formula	case	method	Bader charge of Ag [e]	Hirshfeld moment of Ag [μB]	net spin moment [μB]	shortest Ag-Se distance [Å]
individual Ag atom on a free-standing 1H-MoSe₂ monolayer in which O occupies one Se site of the upper Se plane	relaxed adsorption configuration, approached from below	r²SCAN+rVV10	0.19	0.44	1	2.80